formula & symmetry & case & method & remark & result & experiment \\
\hline
Zn$_{4}$CdSe$_{4}$Te & No. 44 & - & DFT (r2SCAN) & - & lowest optical phonon at the zone centre (negative if imaginary) 36.18 cm⁻¹; mean lattice thermal conductivity at 300 K 6.035 W/(m K); mean lattice thermal conductivity at 300 K with a single isotope of each element 6.226 W/(m K) & - \\
Zn$_{2}$MgSeTe$_{2}$ & No. 156 & - & DFT (r2SCAN) & - & hole mass (harmonic mean over directions) 0.322 m_e & - \\
CaCs$_{2}$S$_{2}$ & No. 72 & - & LMBJ & - & hole mass (harmonic mean over directions) 1.633 m_e & - \\
B$_{2}$S$_{2}$Te$_{9}$ & No. 5 & - & SevenNet-l3i5 (machine-learned potential) & doubtful: it includes the strain energy of another functional's geometry & energy of formation 0.18 eV/atom & - \\
GaBr$_{2}$I & No. 12 & at 2 GPa & HSE06+D3 & - & volume 33.1 Å³/atom & - \\
Ni$_{4}$BC & No. 123 & - & DFT (PBEsol) & - & density of states within about 0.2 eV of the Fermi level 0.254 states/eV per atom & - \\
GaAl$_{2}$BAs$_{4}$ & No. 25 & - & PBEsol+D4 & - & hole mass (harmonic mean over directions) 0.189 m_e; shear modulus (Hill average) 49.75 GPa; Young's modulus (Hill average) 124.6 GPa; highest zone-centre vibration of the computed cell 591.8 cm⁻¹; Poisson's ratio (Hill average) 0.252; Vickers hardness (empirical estimate) 7.513 GPa & - \\
strontium metaborate & No. 66 & - & hybrid DFT (HSE06) & - & lowest optical phonon at the zone centre (negative if imaginary) 46.76 cm⁻¹ & - \\
AgGeP & No. 160 & - & PET-OMAD-S (machine-learned potential) & - & volume 18.3 Å³/atom & - \\
CaO & P63mc & - & DFT (PBEsol) & - & computed band gap 3.35 eV & CaO (rocksalt, Fm-3m): band gap 6.9 eV \\
cesium magnesium lead selenide Cs2MgPbSe4 & I-42m & in the unit cell of Cs2MgPbTe4 & DFT (PBEsol) & - & lowest optical phonon at the zone centre (negative if imaginary) 16.10 cm⁻¹ & - \\
Sr2EuAl & P4mm & - & DFT (PBEsol) & without LO-TO splitting & top optical phonon 193 cm-1 & - \\